The removal of one surface atom as GaBr(g) on Br-covered GaAs(110) at a coverage of 3.0 Br atoms/nm², starting from the clean surface (1.35 nm² surface cell) was studied in r²SCAN+rVV10 (remark: not checked against measurements; a rebuilt layer, which a real surface needn't reach; an upper bound), where its minimum removal energy over the sites sampled, any ligands coming from the surface equals 2.92 eV.
a 6-atom Mn cluster on the bare GaN(10-10) surface (most stable configuration found, no reaction with the surface) was studied in rev-vdW-DF2 (remark: the same calculation in r2SCAN+rVV10 missed its lab check; the intact adatom is only metastable; a larger cell may hold a lower, longer shape; the flat form isn't level), where its cluster binding energy per atom vs. separated adatoms on the surface (positive = bound) equals 0.46 eV and its detachment energy of one atom to an isolated adatom equals 0.30 eV.
the surface reaction Al(N(CH3)2)2(ads) + NiCl2(ads) → Al(N(CH3)2)2Cl(ads) + NiCl(ads) on Al-terminated NiAl(100) was studied in harmonic transition-state theory on rev-vdW-DF2 (remark: this method missed its lab check on barriers; the saddle is only one stage's, and another may be higher; DFT didn't follow the whole path), where its log10 of the forward rate constant in s⁻¹ at 200 °C, per site at unit coverages equals 6.7, its log10 of the forward rate constant in s⁻¹ at 300 °C, per site at unit coverages equals 8.0, its log10 of the forward rate constant in s⁻¹ at 400 °C, per site at unit coverages equals 8.9 and its log10 of the reverse reaction rate per site in s⁻¹ at unit coverages and 300 °C equals 5.4.
Within LDA, monoclinic (P21/c) HfO2 with La on 6.25% of the cation sites and V on 6.25% of the cation sites (stress-free, one quasi-random Hf28La2V2O64 cell) is found to have a one third of the trace of the static dielectric tensor at fixed strain of 20.9, a smallest eigenvalue of the static εr tensor at zero strain change of 16.3, an intermediate principal value of the clamped static dielectric tensor of 22.1 and a maximum principal static dielectric constant, strain-clamped of 24.2.
A C self-interstitial next to substitutional Ti on the Si site (C_{i}–Ti_{Si}) in 4H-SiC (P6_3mc, no. 186) (4H polytype, charge -1, spin 1/2, on the quasi-cubic site of Si, about Cs symmetry, nucleus: Ti with 5 C at 1.91 to 2.09 Å, part of the defect, 1.91 Å from the atom with the most spin) was studied in DD-PBE0 on HSE06 geometries (remark: transition-metal guests' couplings missed their lab check; the orbital term is left out, and may be large), where its A_dip(⁴⁷Ti) (A∥ = A_iso + 2A_dip) equals 2.39 MHz.
An O atom (bonded to 2 Ga and 2 Zn; 3.91 Å from the defect) at an O vacancy holding one H (charge -1; as H on metal; the missing O was bonded to 2 In and 2 Ga; nearest metals Ga at 1.8 Å, In at 2.4 Å, Ga at 2.5 Å, In at 3.1 Å and In at 3.3 Å) in amorphous indium gallium zinc oxide with an atomic ratio of In:Ga:Zn = 2:3:1 was studied in HSE06 on r²SCAN geometries (remark: such values missed their lab check; a learned potential made the glass; it may ionize in a larger cell; metals trap two of the electrons, and in HSE06 such forms are almost never as stable as charge +1), where its oxygen-17 quadrupolar coupling C_Q equals 3.98 MHz.
Within HSE06, self-trapped holes (a peroxide at charge +2) in amorphous Ga-Zn oxide (Ga:Zn = 1:5) (on atoms within a few Å of an O site at the top of the valence band, originally bonded to Zn at 1.90 Å, Zn at 1.98 Å, Zn at 1.98 Å, Zn at 2.01 Å) (remark: a learned potential made the glass; not checked against measurements, and a related check on crystals missed; a single hole may be bound too weakly; one site in one model; includes a lasting rearrangement of the glass) is found to have a (2+/+) level's depth below the conduction band minimum of 1.21 eV, a donor ionization energy (+/0) of 2.23 eV, a (2+/+) level relative to the valence band maximum of 1.33 eV and a (+/0) level relative to the valence band maximum of 0.31 eV.
Within r²SCAN+rVV10, initially bare Mo(211), after adsorbing 12.4 N per nm² (0.97 nm² cell) (remark: a rebuilt layer, which a real surface needn't reach; r2SCAN+rVV10's magnetism here may be an artefact; this method missed its lab check on level shifts) is found to have a vacuum level relative to the Fermi level of 4.93 eV and a work function shift with respect to the unmodified surface of 0.73 eV.
Within DD-PBE0 on HSE06 geometries, substitutional As on the Ge site next to substitutional As on the Ge site (AsGe–AsGe) in rutile GeO2 (P4_2/mnm, no. 136) (charge +1, spin 1/2, about C2v symmetry, nucleus: As with 6 O at 1.81 to 1.87 Å, part of the defect, 2.95 Å from the atom with the most spin) (remark: this charge is never the stable one; the isotropic part lacks core polarization) is found to have a Fermi contact hyperfine constant of ⁷⁵As of 366 MHz and an axial component T of the As-75 hyperfine tensor (A∥ = a_iso + 2T) of 0.58 MHz.
H adatom on Ir(111) precovered with 6.2 CN per nm² (surface cell area 1.61 nm²) was studied in r²SCAN+rVV10//rev-vdW-DF2 (remark: the same calculation in rev-vdW-DF2 missed its lab check on clean surfaces; the search may have missed a lower arrangement of the layer), where its E_form (ref. H2(g)) equals -0.24 eV.
Within HSE06 on r²SCAN geometries, a Ga atom (bonded to 6 O at 1.85 to 2.13 Å) in a-InGaO (In:Ga = 2:1) (defect-free quenched configuration #3) (remark: such values missed their lab check; a learned potential made the glass) is found to have a ⁷¹Ga C_Q of -13.2 MHz.
Within rev-vdW-DF2, the band of the O-H stretch of weakly hydrogen-bonded OH bonded to Hf and Si (one mode per cell) at the reacting site after the step Al-O-H* + HfCl4 → Al-O-HfCl3* + HCl (earlier: AlMe3 monomer binds at O-H and loses Me as CH4, then H2O replaces the grafted group's Me with OH, releasing CH4 (twice)) on SiO2(101) (α-cristobalite, 4.9 single silanols/nm²) (cell area 1.6 nm²) (remark: the product may have lower forms) is found to have an average interatomic distance in the bonds that stretch of 0.996 Å.
Within HSE06 on r²SCAN geometries, an In atom (bonded to 6 O at 2.03 to 2.45 Å) in amorphous In-Ga-Zn oxide (In:Ga:Zn = 3:1:1) (defect-free, quenched sample 8) (remark: such values missed their lab check, which had only other elements; a learned potential made the glass) is found to have a C_Q(¹¹⁵In) of 197 MHz.
Within HSE06, Ti on La's site in hexagonal La2O3 (P-3m1) (net spin 1 μB at charge 0 and 0 μB at charge -1, in a metastable form at charge -1) (remark: a lower electronic state was found; from an extrapolated curve; such barriers missed their lab check, and real ones can be far lower) is found to have a classical electron-capture energy barrier from the crossing of the configuration-coordinate curves, initial charge 0 of 0.13 eV and a nonradiative electron capture barrier in the Marcus approximation, charge state 0 before capture of 0.14 eV.
Within PBEsol ΔSCF on r²SCAN+rVV10 geometries, an N atom (in C8H24N4Ta; bonded to 2 C and Ta; N-C 1.44 to 1.45 Å, N-Ta 2.03 Å) of reacted Ta(NMe2)5 (split into C8H24N4Ta (on Si and Ti) and C2H6N (on Ti)) on clean (001)-oriented C54 TiSi2 surface (adsorbed at an areal density of 0.64/nm²) (remark: not checked against measurements; the thin slab distorts; the surface is metastable, as it has a lower form; other products may be lower) is found to have a core-level N 1s binding-energy shift (relative to N bonded to 2 C and Ta in gaseous Ta(NMe2)5, a mean over 5 such atoms, after adding the adsorbate-free surface's work function) of -0.96 eV.
Within RPBE on rescaled r²SCAN geometries, a suspended (111)-oriented film, 3.08 nm in thickness, of Rh (Fm-3m, no. 225) (14-atomic-layer slab, ordered O adsorption on the top side at a coverage of 8 × 10¹⁴ atoms/cm², conduction along [1-21] at 300 K) (remark: not checked against measurements) is found to have a width-normalised Sharvin conductance GSh/W of 61.3 G₀/nm, a Sharvin conductance per unit area of 1.53 ×10¹⁵ S/m², a per-area ballistic conductance ratio (G/A)/(G/A)_bulk of 0.676 and a fraction of bulk conductivity at the same constant scattering time of 0.510.
Si/1T-PtS2 monolayer (single adatom) was studied in transition-state theory on r²SCAN+rVV10 (remark: this method missed its lab check on barriers; the program warned about an electronic state), where its adatom hop rate per path along the easy diffusion direction at 25 °C equals 5.3e+08 s⁻¹, its adatom hop rate per path along the easy diffusion direction at 100 °C equals 3.2e+09 s⁻¹, its adatom hop rate per path along the easy diffusion direction at 250 °C equals 2.6e+10 s⁻¹ and its adatom hop rate per path along the easy diffusion direction at 400 °C equals 8e+10 s⁻¹.
N-vacancy defect near the interface between Si3N4 and GaN(1-100) (6.3 Å into the GaN from interface 2, site bonded to 4 Ga) was studied in TASK (remark: one site in one model; the same calculation in HSE06 missed its lab check), where its disproportionation energy U_eff for 2 D^q → D^(q+1) + D^(q−1), q = 0 equals 0.08 eV.
Within r2SCAN, an O atom (bonded to 3 In and 1 Zn at 2.17 to 2.27 Å) in amorphous indium gallium zinc oxide with an atomic ratio of In:Ga:Zn = 2:1:3 (defect-free quenched configuration #4) (remark: such values missed their lab check; a learned potential made the glass) is found to have an oxygen-17 quadrupolar coupling C_Q of -1.97 MHz and an asymmetry parameter of the nuclear quadrupole interaction of 0.43.
Within r²SCAN with half a core hole, an O atom (neighbours Zn at 1.84 Å (which has 3 O), Zn at 1.89 Å (4 O), In at 2.02 Å (5 O); 3.56 Å from the defect) at an O vacancy (charge 0; the missing O was bonded to 1 In and 3 Zn; nearest metals Zn at 1.7 Å, In at 2.4 Å, Zn at 2.4 Å, Zn at 2.7 Å and Zn at 3.0 Å) in amorphous In-Zn oxide (In:Zn = 1:2) (1 eV broadening, energy scale calibrated to ZnO's measured peak) (remark: such values missed their lab check; a learned potential made the glass) is found to have an O K-edge absorption onset at a cross section of 0.25 Mb of 531.34 eV, an O K-edge XAS centroid (528–548 eV) of 538.80 eV, an energy of the 1st of 2 peaks in the oxygen K-edge X-ray absorption spectrum of 532.7 eV and an energy of the 2nd of 2 peaks in the O K-edge XANES of 537.3 eV.
Within HSE06 on r²SCAN+rVV10 geometries, 2D TiOF2 (monolayer, NbOI2 prototype) (nonpolar reference, at the polar phase's lattice) (remark: not checked against measurements; the polar form is unstable) is found to have an E − E_polar of 333.39 meV per 8-atom cell.
Within DD-PBE0 + transition-state theory with r²SCAN prefactors, H_i in a-In-La-O (In:La = 5:1) (average over sites) (remark: a learned potential made the glass; not checked against measurements) is found to have a log10 rate constant (s⁻¹) at 100 °C for M–H → M′–H transfer over the lowest barrier, q = -1 of 5.2, a log10 rate constant (s⁻¹) at 250 °C for M–H → M′–H transfer over the lowest barrier, q = -1 of 7.4 and a log10 rate constant (s⁻¹) at 400 °C for M–H → M′–H transfer over the lowest barrier, q = -1 of 8.6.
An O vacancy next to substitutional C on the O site (VO–CO) in monoclinic HfO2 (P2_1/c, no. 14) (at O sites with 4 Hf neighbors (average 2.20 Å) and 3 Hf neighbors (average 2.08 Å), spin moment 1 μB in the +3 charge state and 0 μB in the +2 charge state, with the +3 charge state in a metastable structure) was studied in r2SCAN (remark: it has rearranged away from the named sites; one charge is never the lowest (negative U); such barriers missed their lab check, and real ones can be far lower), where its classical electron-capture energy barrier from the crossing of the configuration-coordinate curves, initial charge +3 equals 1.60 eV and its nonradiative electron capture barrier in the Marcus approximation, charge state +3 before capture equals 1.45 eV.
Within rev-vdW-DF2, Si2Cl6 on the Co/Si-terminated CoSi(100) surface at an initial Si adatom coverage of 13.7 nm⁻² (surface cell area 1.17 nm²) is found to have a largest Cl-Si bond length inside the adsorbate of 2.06 Å and a r(Si–Si) within the adsorbate of 2.36 Å.